Simulation summary

- amorphous phase of In-Ga-Zn-O with 1:2:1 cation stoichiometry, metal atom (of those within 4 Å) whose 1s level changes most at interstitial H (charge +1): r2SCAN (remark: such values missed their lab check; a learned potential made the glass; some sites include a lasting rearrangement of the glass) size of the quadrupole coupling C_Q of ⁷¹Ga (highest of 9 sites where that is Ga) 22.9 MHz, scatter (1σ) of the size of the quadrupole coupling C_Q of ⁷¹Ga (over 9 sites where that is Ga) 3.7 MHz, size of the quadrupole coupling C_Q of ⁷¹Ga (mean over the 5 sites where it's bonded to 4 O) 19.6 MHz, size of the quadrupole coupling C_Q of ⁷¹Ga (mean over the 4 sites where it's bonded to 5 O) 16.3 MHz